Computed values

According to r2SCAN, Ac4TiO4Se4 (C2/m) has a calculated SOC-corrected minimum direct gap of 0.80 eV.
At the r2SCAN level, La3RhSi3 (lanthanum rhodium silicide) (C2/m) shows a maximum spin moment within an atomic sphere of 0.15 μB.
According to r²SCAN+U+rVV10, Ag4CuCl7 (Cm) has a mean Bader effective charge QB of Ag of 0.71 e, a mean Bader effective charge QB of Cu of 0.99 e and a mean Bader effective charge QB of Cl of -0.55 e.
According to r2SCAN, Y4Ni3C5 (yttrium nickel carbide) (C2/m) has a stiffness coefficient c11 of 241 GPa, a stiffness coefficient c12 of 48.3 GPa, a stiffness coefficient c13 of 113 GPa, a stiffness coefficient c22 of 238 GPa, a stiffness coefficient c23 of 52.6 GPa and a stiffness coefficient c33 of 170 GPa.
According to r2SCAN, intermetallic ErPdSn (Pnma) has an average interband ε₂ between 800 and 2500 nm of 19.
At the r²SCAN+rVV10 level, HgRuCl6 (mercury ruthenium chloride) (C2/m) shows an intralayer electron effective mass of 8.7 m₀, a density-of-states mass of conduction electrons of 10 m₀, a NC (300 K) of 8.1e+20 cm⁻³, an energy separation to the next conduction band of the same spin of 0.00 eV, a hole effective mass mh* of 1.7 m₀ and a hole effective mass parallel to the layers of 1.1 m₀.
According to r²SCAN+U+rVV10, Cs3CoCl5 (cesium cobalt chloride) (I4/mcm) has a total magnetic moment per atom of 0.33 μB/atom.
According to r²SCAN+rVV10, C4H8N2O (P21/c) has a stiffness coefficient c44 of 19.1 GPa, a stiffness coefficient c55 of 4.4 GPa, a stiffness coefficient c66 of 7.3 GPa, a stiffness coefficient c15 of 1.6 GPa, a stiffness coefficient c25 of -5.4 GPa and a stiffness coefficient c35 of -2.8 GPa.
At the r2SCAN level, intermetallic Zr3Co2RhGa3 (P-62m) shows an intraband plasma frequency of 2.78 eV, a √⟨v_F²⟩ of 2.81 ×10⁵ m/s, an electrical resistivity times electron MFP of 18.7 ×10⁻¹⁶ Ω m², a minimum plasma energy ħω_p of 2.33 eV, a largest intraband plasma frequency of 3.52 eV and a ρλ product along the best axis of 12.0 ×10⁻¹⁶ Ω m².
According to r²SCAN+rVV10, C15H20O4S (P-1) has an average volume of carbon atoms by Bader partitioning of 9.3 Å³, an average volume of hydrogen atoms by Bader partitioning of 6.1 Å³, an average volume of oxygen atoms by Bader partitioning of 15.9 Å³ and an average volume of sulfur atoms by Bader partitioning of 6.8 Å³.
According to r²SCAN+U, BeMnPaO5 (beryllium manganese protactinium oxide) (C2/c) has a site-resolved magnetic moment (Mn) of 3.30 μB.
At the r2SCAN level, intermetallic Nb6Ni7 (R-3m) shows a product of resistivity and electron mean free path along the least favourable axis of 23.7 ×10⁻¹⁶ Ω m².
According to r²SCAN+rVV10, AgRe2O8 (silver rhenium oxide) (P-1) has an intralayer electron effective mass of 11 m₀, a density-of-states mass of conduction electrons of 11 m₀, a NC (300 K) of 9.1e+20 cm⁻³, an energy separation to the next conduction band of the same spin of 2.65 eV, an E_CBM(opposite spin) − E_CBM of 2.70 eV and a hole effective mass mh* of 6.1 m₀.
According to r²SCAN shifted to the HSE06 gap, Y2BiH3 (yttrium bismuth hydride) (C2/m) has a calculated blueshift of the absorption onset from the bandgap of 0.35 eV, a direct absorption onset at α = 10 μm⁻¹ of 1.28 eV, an absorption coefficient at 589 nm from direct transitions of 33 per μm and an ideal solar cell efficiency η (thickness L = 0.5 μm, direct absorption) of 4.4 %.
According to r2SCAN, intermetallic HfNiRhPd (Pmmm) has a N(EF) with SOC of 0.59 per eV per atom.
According to r2SCAN, NaCd2PuO6 (sodium cadmium plutonium oxide) (R3) has a 300 K effective density of valence-band states NV of 1.6e+20 cm⁻³, a VB1–VB2 splitting in the spin channel of the VBM of 0.21 eV and a magnitude of the VBM offset between spin channels of 0.07 eV.
According to r²SCAN+rVV10, intermetallic MgBi (P212121) has an average volume per atom of 29.7 Å³/atom.
According to r²SCAN+rVV10, C12H19N3O4 (Pc) has a N 2p orbital occupancy per atom of 3.2 and an occupied N 2p band centre relative to the VBM of -7.13 eV.
According to r²SCAN+rVV10, InSb3S6 (Cmc21) has a hole DOS mass mdh of 6.6 m₀, a 300 K effective density of valence-band states NV of 4.2e+20 cm⁻³ and an energy separation between the two highest valence bands of 0.00 eV.
At the r2SCAN level, ZnSbF5 (C2/c) shows a Zn 3d orbital occupancy per atom of 9.9, an occupied Zn 3d band centre relative to the VBM of -3.56 eV, a Sb 5s orbital occupancy per atom of 1.7, an occupied Sb 5s band centre relative to the VBM of -5.09 eV, a Sb 5p orbital occupancy per atom of 1.1 and an occupied Sb 5p band centre relative to the VBM of -4.10 eV.
According to r2SCAN, Sr3Ca4Sn3N2 (strontium calcium tin nitride) (Cmmm) has a real relative permittivity (n² − k²) at 633 nm of 7.9 and a dielectric loss factor ε″ at 633 nm wavelength of 9.4.
According to r²SCAN+U shifted to the HSE06 gap, RbCeScCl6 (C2/c) has a calculated blueshift of the absorption onset from the bandgap of 0.06 eV, a direct absorption onset at α = 10 μm⁻¹ of 1.47 eV, an absorption coefficient at 589 nm from direct transitions of 0.71 per μm and an ideal solar cell efficiency η (thickness L = 0.5 μm, direct absorption) of 22.3 %.
According to r2SCAN, VCrRuSi (vanadium chromium ruthenium silicide) (F-43m) has an elastic shear modulus of 117 GPa, a Young's modulus of 300 GPa, a Poisson's ratio of 0.29, a density of 7.72 g cm⁻³, an incompressibility K of 233 GPa and a universal anisotropy factor AU of 0.19.
At the r2SCAN level, intermetallic ZrAu6In (C2/m) shows an elastic shear modulus of 28.6 GPa, a Young's modulus of 80.3 GPa, a Poisson's ratio of 0.40, a density of 15.7 g cm⁻³, an incompressibility K of 138 GPa and a universal anisotropy factor AU of 0.97.
At the r2SCAN level, intermetallic Sr2Pd4In3Sn (P-4m2) shows a real relative permittivity (n² − k²) at 633 nm of -13 and a dielectric loss factor ε″ at 633 nm wavelength of 9.1.
According to r2SCAN, CaCuSb (calcium copper antimonide) (P-6m2) has an average volume of calcium atoms by Bader partitioning of 14.6 Å³, an average volume of copper atoms by Bader partitioning of 19.7 Å³ and an average volume of antimony atoms by Bader partitioning of 36.2 Å³.
According to r2SCAN, La5Co4 (C2/m) (remark: metallic, and in good metals electrons carry most of the heat) has a Pugh's ductility index (B/G) of 1.88, a compressional wave velocity of 2.80 km s⁻¹, a transverse speed of sound of 1.56 km s⁻¹, a mean sound speed of 1.74 km s⁻¹, a Debye temperature of 176 K and a minimum phonon thermal conductivity of 0.38 W/m-K.
According to r2SCAN, Sn3B4O9 (P21/c) has an O 2p orbital occupancy per atom of 4.9 and an occupied O 2p band centre relative to the VBM of -4.51 eV.
At the r²SCAN+rVV10 level, MnN2F2 (C2/m) (remark: elastically unstable) shows a stiffness coefficient c44 of -0.8 GPa, a stiffness coefficient c55 of 3.4 GPa, a stiffness coefficient c66 of 23.3 GPa, a stiffness coefficient c15 of 1.5 GPa, a stiffness coefficient c25 of -2.0 GPa and a stiffness coefficient c35 of -2.1 GPa.
At the r2SCAN level, intermetallic Dy4MgRh (F-43m) shows an average volume of dysprosium atoms by Bader partitioning of 24.9 Å³, an average volume of magnesium atoms by Bader partitioning of 25.3 Å³ and an average volume of rhodium atoms by Bader partitioning of 32.0 Å³.
At the r2SCAN level, intermetallic MnAl3 (I4/mmm) shows a maximum spin moment within an atomic sphere of 2.91 μB.
According to r2SCAN, intermetallic LaPdAgZn (R3m) has a R(450 nm) of 44 %, a R(550 nm) of 51 %, a R(633 nm) of 62 % and a R(650 nm) of 62 %.